Calculated properties

Ir2FeSr6O12 (space group C2/m, #12), T = 300 K; r2SCAN+U (remark: metallic, and in good metals electrons carry most of the heat; the lattice part leaves out scattering by electrons, so may be too high); lattice thermal conductivity (κ_l) along [100]: 2.4 W/(m·K); lattice thermal conductivity along the b axis: 3.2 W/(m·K); κ_L along c: 2.8 W/(m·K)
VTaZrO6 (space group P4_2nm, #102), T = 300 K; r2SCAN+U; lattice thermal conductivity (κ_l) along [100]: 7.7 W/(m·K); lattice thermal conductivity along the b axis: 7.7 W/(m·K); κ_L along c: 6.4 W/(m·K)